First-principles data

When Ir-193 Mossbauer data on CuIrZn2 (Cmmm, #65) is calculated with DFT-r2SCAN, the electric quadrupole splitting at the iridium nucleus is 2.40 mm/s, the electric field gradient (EFG) Vzz at iridium nuclei is 13.8 ×10²¹ V/m² and the (Vxx − Vyy)/Vzz at the Ir site is 0.90.
We ran r2SCAN + SOC on FeIrAl2 (P4/mmm) and found that its local orbital moment on Fe for spin quantisation along the c axis is 0.055 μ_B, its iron orbital moment m_orb for S ∥ a is 0.028 μ_B and its iridium orbital moment m_orb for S ∥ a is 0.034 μ_B.
We ran r2SCAN with HSE06 band edges on the point defect Si(V) in scheelite-type yttrium orthovanadate (I4_1/a, #88) (under the most favorable growth conditions for the defect) (remark: further charges may be stable) and found that its formation energy with the Fermi level at midgap is 0.66 eV.
When CdCu2SSe3Si (Cm, #8) is calculated with DFT-r2SCAN, the polaron-renormalised hole mass is 0.94 m₀.
We ran r2SCAN with HSE06 band edges on O on S's site in La3CuO2S3 (Pnma) (site 4c at 0.09 0.25 0.43, in the growth that favours it most) and found that its formation energy with the Fermi level at midgap is 0.90 eV.
When NiPt5Rh4 (Pmmm, #47) is calculated with r2SCAN + SOC, the anisotropy constant K is 2.29 MJ/m³ and the magnetic anisotropy ΔE is 0.68 meV per magnetic atom.
When the point defect Va(Al) in Al2GaP3 (Cc, #9) (crystallographic site 4a located at 0.5, 0.08, 0.5) is calculated with DFT-HSE06, the ε(3+/+) − Ev is 0.51 eV, the Ec − ε(3+/+) is 1.78 eV, the ε(+/-) − Ev is 1.26 eV and the Ec − ε(+/-) is 1.03 eV.
When CrMoS2Se2 (P-6m2, #187) is calculated with r2SCAN + SOC, the anisotropy constant K is -0.74 MJ/m³ and the magnetic anisotropy ΔE is -0.52 meV per magnetic atom.
When CrFeRu2 (P4/mmm) is calculated with r2SCAN + SOC, the anisotropy constant K is -0.73 MJ/m³ and the magnetic anisotropy ΔE is -0.12 meV per magnetic atom.
We ran DFT-r2SCAN on ziesite (copper pyrovanadate) and found that its square root of the a-axis mean-square displacement of O at 298 K is 0.138 Å, its RMS atomic displacement (O, b axis, 298 K) is 0.105 Å and its O c-axis RMS displacement at 298 K is 0.106 Å.
When B6Ba7BiO18 (R-3, #148) is calculated with DFT-r2SCAN, the volume per atom is 15.3 Å^3/atom.
We ran DFT-r2SCAN on Y8Pd2Pt (C2/m) and found that its electric field gradient (EFG) Vzz at platinum nuclei is -6.12 ×10²¹ V/m² and its (Vxx − Vyy)/Vzz at the Pt site is 0.97.
We ran r2SCAN with HSE06 band edges on the point defect As(Ge) in strontium orthogermanate (Sr2GeO4) (P2_1/c, #14) (under the most favorable growth conditions for the defect) and found that its formation energy with the Fermi level at midgap is -0.46 eV.
When Y2Ir2Al (C2/c) is calculated with DFT-r2SCAN, the electric field gradient (EFG) Vzz at iridium nuclei is -36.6 ×10²¹ V/m², the (Vxx − Vyy)/Vzz at the Ir site is 0.73, the magnitude of the Ir quadrupole coupling constant is 721 MHz and the highest NQR transition frequency for Ir is 391 MHz.
We ran r2SCAN with HSE06 band edges on the point defect Li(Ti) in lithium hexatitanate (Li2Ti6O13) (C2/m, #12) (atomic position 4i: 0.23, 0, 0.77) and found that its ε(3+/2+) − Ev is 1.00 eV and its Ec − ε(3+/2+) is 3.63 eV.
When free holes in AsBaO6V (P2_1/c, #14) is calculated with HSE06 + SOC, the peak thermoelectric power factor per relaxation time at 900 K is 11 ×10¹⁰ W/(m K² s).
When Br2CsHgI (P2_1/m, #11) is calculated with r2SCAN+rVV10, the electric field gradient (EFG) Vzz at mercury nuclei is 46.6 ×10²¹ V/m² and the (Vxx − Vyy)/Vzz at the Hg site is 0.46.
When CuGeNO (Pmc2_1, #26) is calculated with r2SCAN + SOC (remark: The undoped crystal's own electrons and holes change the coefficient by 10 μV/K or more up to 10¹⁸ per cm³ at 900 K, and the second set's often at heavier doping and lower temperature too. Those values hang on the gap, and on giving electrons and holes the same relaxation time. r2SCAN usually makes a gap too narrow. HSE06 gives these bands a gap of 2.30 eV), the Seebeck tensor component Scc at 600 K without doping is -64 μV K⁻¹.
When Yb3Si5 in contact with zinc selenide (001) is calculated with DFT-r2SCAN, the specific interface energy γi is -0.77 J m⁻².
We ran DFT-r2SCAN on SrMgPtZn2 (Imm2) and found that its electric field gradient (EFG) Vzz at platinum nuclei is -14.8 ×10²¹ V/m² and its (Vxx − Vyy)/Vzz at the Pt site is 0.82.
When GeSi (P-6m2, #187) is calculated with DFT-r2SCAN (remark: signs depend on the cell's orientation), the second harmonic generation (SHG) coefficient d22 is -1.36 pm/V.
When Co17Sc2 (R-3m, #166) is calculated with r2SCAN + SOC, the local orbital moment on Sc for spin quantisation along the c axis is -0.026 μ_B and the scandium orbital moment m_orb for S ∥ a is -0.025 μ_B.
When Br6Cs2Ir (Fm-3m, #225) is calculated with r2SCAN+rVV10, the Ir-site μ_spin magnitude (incl. SOC) is 0.14 μ_B and the net spin magnetic moment including spin–orbit interaction is 0.26 μB per formula unit.
We ran DFT-r2SCAN on GdOs2B2 (Fddd) and found that its electric field gradient (EFG) Vzz at osmium nuclei is 32.1 ×10²¹ V/m² and its (Vxx − Vyy)/Vzz at the Os site is 0.65.